Simulation summary

compound & space group & system & method & remark & result \\
\hline
FeNi₂SbO₆ & R3 & (0001) facet & r2SCAN+U & may be polar & surface energy per unit area 1.24 J/m² \\
Au2WSiTe5 & P-1 & - & r2SCAN+rVV10 & - & average volume per atom 26.8 A^3/atom \\
Y2MgO4 & Cmc21 & - & DFT (r2SCAN) & - & density 5.07 g/cc; energy above the lowest-energy combination of other phases 127 meV atom⁻¹; cohesive energy 6.53 eV/atom \\
LiAlH4 & Pban & - & DFT (r2SCAN) & the crystal is unstable & H₂ release energy -0.07 eV per molecule \\
Y₅B & Cmcm & - & DFT (r2SCAN) & - & average volume per atom 28.0 A^3/atom \\
TaV3Al12 & P42/mnm & - & DFT (r2SCAN) & - & density 4.62 g/cc; energy above the lowest-energy combination of other phases 3 meV atom⁻¹; cohesive energy 4.41 eV/atom; total DOS at the Fermi energy 0.16 per eV per atom \\
MoSbS₄ & P2₁/c & - & r2SCAN+rVV10 & - & net magnetization 0.00 μB/atom \\
Ni3AlSn & P4/nmm & - & DFT (r2SCAN) & - & E_f -0.31 eV/atom \\
Sc₂Sr₂O₅ & Imma & - & DFT (r2SCAN) & - & density 4.24 g/cc; cohesive energy 6.28 eV/atom \\
IrNi₂Mg₂Li₂O₈ & Cmm2 & - & r2SCAN+U & - & incompressibility 125 GPa \\
Pd3TiS4 & Pm-3n & - & DFT (PBEsol) & - & highest magnetic moment on any atom 1.17 μ_B; magnetisation μ0M 0.00 T; magnitude of the spin polarization at the Fermi level 0.00 %; lowest energy among non-FM spin configurations, referenced to FM -34 meV per magnetic atom \\
B₃N₃I₂ & Pc & - & r2SCAN+rVV10 & - & average volume per atom 17.0 A^3/atom \\
Cu₂AsF & P2₁ & - & r2SCAN+rVV10 & - & E_f -0.71 eV/atom \\
WVCoN₄ & P3m1 & - & DFT (r2SCAN) & - & net magnetization 0.01 μB/atom \\
BiW & P3m1 & - & r2SCAN+rVV10 & - & density 12.70 g/cc; energy above the lowest-energy combination of other phases 50 meV atom⁻¹; cohesive energy 5.42 eV/atom; total DOS at the Fermi energy 0.27 per eV per atom \\
Cu2Hf2O5 & C2/m & - & DFT (r2SCAN) & - & density 7.58 g/cc; energy above the lowest-energy combination of other phases 124 meV atom⁻¹; cohesive energy 6.44 eV/atom \\